| Compound | Space group | System | Functional | Computed direct band gap [eV] |
|---|---|---|---|---|
| Li₂HfWO₆ | R3 | +4.5% shear strain between [0001] and [1-100] | HSE06@PBE | 4.964 |